Calculated properties

A free-standing 2D crystal of tungsten selenide (WSe2) was studied in GGA-PBE, where its E_vac − E_CBM equals 3.53 eV.